DFT results

PdPt₃Fe₄ [P-1] by HSE12s → calculated band gap 0.00 eV
PtSn₃S₈ [R-3m], 2D sheet, 1-layer-thick film by rev-vdW-DF2 → valence band maximum below the vacuum level 6.61 eV